Calculated properties

With r2SCAN+rVV10, we obtain for an α-In2Se3-type monolayer of In2S2Se (S-In-Se-In-S from the bottom) (uniform polarization reversal at fixed lattice, starting with the fourfold metal below and sixfold above, s is the path length over all atoms) (remark: not checked against measurements) an electrostatic potential difference at s = 0.3 Å (top vacuum minus bottom vacuum) of -1.45 V, an electrostatic potential difference at s = 0.61 Å (top vacuum minus bottom vacuum) of -1.40 V, an electrostatic potential difference at s = 0.97 Å (top vacuum minus bottom vacuum) of -1.26 V, an electrostatic potential difference at s = 1.24 Å (top vacuum minus bottom vacuum) of -1.11 V, an electrostatic potential difference at s = 1.56 Å (top vacuum minus bottom vacuum) of -0.88 V and an electrostatic potential difference at s = 1.88 Å (top vacuum minus bottom vacuum) of -0.60 V.